DFT results

Formula; Symmetry; System; Functional; Remark; Result
CoPtNi2Al4; I4/mmm; -0.5% biaxial strain in the (001) plane; GGA-PBE; -; "lattice parameter along the a axis 5.904 angstrom; lattice parameter c 5.851 angstrom; theoretical density 7.805 g cm⁻³; average nearest-neighbor distance ⟨d_NN⟩ 2.549 angstrom; shortest Co–neighbor distance in the first coordination shell 2.549 angstrom; d_max from Co to its first coordination shell 2.549 angstrom"
orthorhombic InSn; Cmme, orthorhombic; (100) in-plane biaxial strain of -4.5%, no out-of-plane cell relaxation; GGA-PBE; doubtful; energy relative to the unstrained structure 32.83 meV atom⁻¹